{"formula": "monoclinic Y2Cr2O7", "sg": "C2/m", "xc": "r²SCAN+U", "Cr–O nearest-neighbor distance [angstrom]": 1.77, "Y–O nearest-neighbor distance [angstrom]": 2.22}
{"formula": "MgTi3V5O16", "sg": "P1", "xc": "r²SCAN+U", "V–O nearest-neighbor distance [angstrom]": 1.68, "Ti–O nearest-neighbor distance [angstrom]": 1.82, "Mg–O nearest-neighbor distance [angstrom]": 2.00}
{"formula": "tetragonal In2GaF5", "sg": "P4/mmm", "xc": "r²SCAN", "Ga–F nearest-neighbor distance [angstrom]": 1.87, "In–F nearest-neighbor distance [angstrom]": 2.94}
{"formula": "triclinic Rh2Pd3Pt2", "sg": "P-1", "xc": "r²SCAN", "Rh–Pt nearest-neighbor distance [angstrom]": 2.72, "Rh–Pd nearest-neighbor distance [angstrom]": 2.73, "Pd–Pt nearest-neighbor distance [angstrom]": 2.74}